Computed values

reaction Ru(cymene)(chd)* → Ru(cymene)* + chd* on Ru(10-15) precovered with 5.9 NH per nm², 1.69 nm² cell, chd: 1,3-cyclohexadiene, cymene: p-cymene by optB88-vdW//rev-vdW-DF2 (remark: the same calculation in rev-vdW-DF2 missed its lab check on clean surfaces' barriers; the layer rearranges into a higher form than its reference, and a lower one may exist; an adsorbate's ring lies on the surface, and has nearly left its metal; an adsorbed state may be short-lived; the search may have missed a lower arrangement of the layer) => activation barrier from the adsorbed reactant 0.08 eV
reaction MoCp2Cl2* + H* → MoCpCl2* + CpH* on Mo(110) by r²SCAN+rVV10//rev-vdW-DF2 (remark: the same calculation in rev-vdW-DF2 missed its lab check; the barrier may be far too high, as the path may not begin at the reactant's lowest pose; only an estimate, as no saddle converged; further bonds break past the saddle) => activation barrier from the separately adsorbed reactants 0.97 eV
the reaction CH3OH* → CH2OH* + H* on Al-terminated D023-ZrAl3(110) by r²SCAN+rVV10//rev-vdW-DF2 (remark: the same calculation in rev-vdW-DF2 missed its lab check) => activation barrier from the adsorbed reactant 1.67 eV, energy of the transition state relative to the gas-phase reactant 0.80 eV
amorphous In-Ga oxide (In:Ga = 3:1), In atom (bonded to 5 O; 4.00 Å from the defect) at an O vacancy holding two H (charge +2; as one H on metal and a hydroxyl; the missing O was bonded to 3 In and 1 Ga; nearest metals In at 2.1 Å, Ga at 2.2 Å, In at 2.2 Å, In at 2.5 Å and In at 3.4 Å) by r2SCAN (remark: such values missed their lab check, which had only other elements; a learned potential made the glass) => quadrupole coupling C_Q of ¹¹⁵In 294 MHz, field-gradient asymmetry η 0.32
ferroelectric o-phase (Pca21) ZrO2 (001) layer between two grounded Mo (110) contacts, 8 cation planes thick, bcc Mo strained to fit the film, abrupt single-domain model, polarization counted from cubic fluorite, with 1/2 F added for each outermost cation at its top interface, polarized away from the top interface by r²SCAN+rVV10 (remark: not checked against measurements) => out-of-plane electric field in the film (negative if it opposes the polarization) -0.2 MV/cm
4H-SiC, Be_Si–F_C complex, 4H polytype, charge 0, spin 1/2, on the hexagonal site of Si and the quasi-cubic site of C, about C1 symmetry, nucleus: Si with 4 C at 1.87 to 1.89 Å, 2.92 Å from the atom with the most spin by r²SCAN on HSE06 geometries (remark: this charge is never the stable one; the isotropic part lacks core polarization) => isotropic ²⁹Si hyperfine coupling a -44.3 MHz, axial ²⁹Si hyperfine coupling b (A∥ = a + 2b) -2.22 MHz
In-Ga-Zn oxide (amorphous, 3:1:1 metal atomic ratio), O atom (bonded to 3 Ga; 3.00 Å from the defect) at interstitial H (charge -1; as H on metal; nearest metals In at 1.8 Å, In at 2.3 Å, In at 2.7 Å, In at 3.0 Å and Ga at 3.2 Å) by LAK on r²SCAN geometries (remark: such values missed their lab check; a learned potential made the glass; usually not the lowest form at this charge) => quadrupole coupling C_Q of ¹⁷O 4.87 MHz
Cl at an interstitial site in amorphous In-Ga oxide (In:Ga = 1:5 at. ratio), mean over 3 sites with 2 Ga around the defect's anion by HSE06 (remark: a learned potential made the glass; not checked against measurements; a lower hop is often missed; one hop doesn't show how mobile it is) => lowest single-hop barrier (charge -1, Cl moves to another place) 1.56 eV
Al on Si's site near the interface of pseudomorphic Si0.75Ge0.25 on Si(001), d = 2.1 Å from interface 1 into Si0.75Ge0.25, NN: 4 Si by HSE06 (remark: one site in one model) => net spin moment (charge state -1) 0.00 μB, length of the Al atom's shortest bond, to Si (charge state -1) 2.413 Å, intrinsic atomic orbital (IAO) charge of the Al atom (charge state -1) -0.01 e
gaseous Ga(NH2), name: amidogallium by binary-encounter-Bethe (BEB) theory on G0W0 levels//ωB97X-D3(BJ) (remark: not checked against measurements) => electron energy at the peak of the ionization cross section 72 eV
reaction ScBr* + H* → Sc* + HBr* on Sc/Si-terminated ScSi(010) (axes c < a < b) by harmonic transition-state theory on rev-vdW-DF2 (remark: this method missed its lab check on barriers; the path's real top is probably higher; a lower minimum lies just before the saddle; only an estimate, as no saddle converged) => log10 of the forward rate constant in s⁻¹ (200 °C, per site at unit coverages) -19.0, log10 of the forward rate constant in s⁻¹ (300 °C, per site at unit coverages) -13.2, log10 of the forward rate constant in s⁻¹ (400 °C, per site at unit coverages) -9.1
the aqueous cleavage of the Si-O bond of Si(NH2)3-OSiH3 (a cluster model of silicon oxynitride) by HO2⁻ (keeping its O-O bond), 3 further explicit waters, etchant at 1 mol/L, associative path by PBE0-D3(BJ)/SMD//B3LYP-D4 (remark: this method missed its lab check) => Gibbs energy of the reactant complex relative to the separated reactants (25 °C) 11.1 kJ/mol, Gibbs energy of the first transition state relative to the separated reactants (Si-O forms and H transfer, 25 °C) 52.9 kJ/mol, Gibbs energy of the first intermediate relative to the separated reactants (adduct, 25 °C) 11.2 kJ/mol, Gibbs energy of the second transition state relative to the separated reactants (H transfer, 25 °C) 16.3 kJ/mol, Gibbs energy of the second intermediate relative to the separated reactants (adduct, 25 °C) -13.6 kJ/mol, Gibbs energy of the third transition state relative to the separated reactants (Si-O forms, 25 °C) 54.1 kJ/mol
bare amorphous Al2O3, Zn atom (bonded to 2 C, and to O and Al of the surface) of intact adsorbed ZnEt2, coverage 0.90 per nm² by r²SCAN ΔSCF on r²SCAN+rVV10 geometries (remark: its lab check passed, but had no case like this; one small patch, and a learned potential made the glass; its calibration, in a metal, may not carry over; at best metastable, as a reacted form is lower; a bond of the surface opens) => core-level Zn 2p3/2 binding energy (from the vacuum level of the adsorbate-free surface, calibrated to one measured line) 1027.50 eV
CuAu-type InGaAs2, Tc on Ga's site, In and Ga in alternate (001) planes (the real alloy is mostly random), charge 0, atom: As with 1 Tc at 2.40 Å, 1 Ga at 2.50 Å and 2 In at 2.65 Å, 2.4 Å from the defect by r²SCAN ΔSCF (remark: such values missed their lab check; one k-point can split like atoms by about 0.3 eV) => core-level As 3d binding-energy shift (relative to the perfect crystal) -0.10 eV, initial-state part of the As 3d shift (relative to the perfect crystal) -0.03 eV, final-state (screening) part of the As 3d shift (relative to the perfect crystal) -0.07 eV
hydroxylated monoclinic HfO2(-111) slab carrying 2.3 bridging and 2.3 terminal OH groups per square nanometer, gain peak (mostly the C-H stretch of CH bonded to two C and Ru; the lower in wavenumber of 2 such) in the infrared difference spectrum (after less before, reacting groups only, field normal to the surface, 20 cm-1 line width) of the step O-H* + Ru(EtCp)(dmpd) → O-Ru(EtCp)* + Hdmpd (dmpd = 2,4-dimethylpentadienyl), cell area 1.3 nm² by r²SCAN+rVV10 (remark: such values missed their lab check in r2SCAN+rVV10; the product may have lower forms) => harmonic wavenumber 3192 cm-1
bare Cu(100), band of the rock of CH3 bonded to N (the 3rd highest in wavenumber of 4 such; one mode per cell) at the reacting site after the step SiMe3(NMe2) → SiMe3* + NMe2*, 1.0 nm² cell by r²SCAN+rVV10 (remark: not checked against measurements; the product may have lower forms) => infrared intensity (per cell, field normal to the surface) 0.0 km/mol